| formula | case | functional | remark | result |
|---|---|---|---|---|
| SiO2(101) (α-cristobalite, single SiOH: 4.9 nm⁻²) | adsorbed product of the step O-AlCl2* + H2O → O-AlCl(OH)* + HCl (earlier: AlCl3 monomer binds at O-H and loses Cl as HCl), coverage 0.61 × 10¹⁴ cm⁻² | r2SCAN on r2SCAN+rVV10 geometries | the product may have lower forms | adsorption-induced vacuum level shift ΔE_vac (relative to the surface without adsorbate) 0.03 eV |
| CH3NHCH2 adsorbed on Ni-terminated δ-Ni2Si(100) (axes b < a < c) | - | rev-vdW-DF2 | this method missed its lab check | ΔE_form with CH4, NH3 and H2 gases as the energy reference 1.17 eV |
| amorphous indium gallium zinc oxide with an atomic ratio of In:Ga:Zn = 4:1:1 | O atom (bonded to 2 In and 2 Ga; 3.67 Å from the defect) at an O vacancy (charge 0; the missing O was bonded to 4 In; nearest metals In at 1.6 Å, In at 2.0 Å, In at 2.2 Å, In at 2.6 Å and Ga at 3.7 Å) | r²SCAN | not checked against measurements; a learned potential made the glass; it may ionize in a larger cell; with the core hole its sign may differ | O 1s XPS binding energy shift (initial-state approximation) referenced to the mean of all O sites in the defect-free film 0.28 eV; initial-state oxygen 1s core-electron binding energy minus that of the same atom without the defect 0.13 eV |
| surface step Sc(C2H5)I2* + H* → ScI2* + C2H6* on the Al/Sc-terminated (111) face of Al3Sc | - | harmonic transition-state theory on rev-vdW-DF2 | this method missed its lab check on barriers; the saddle is only one stage's, and another may be higher; DFT didn't follow the whole path | log10(kf/s⁻¹) at 200 °C, per site at unit coverages 5.2; log10(kf/s⁻¹) at 300 °C, per site at unit coverages 6.7; log10(kf/s⁻¹) at 400 °C, per site at unit coverages 7.7; log10 of the backward rate constant in site⁻¹ s⁻¹ at 300 °C and unit coverages 7.4 |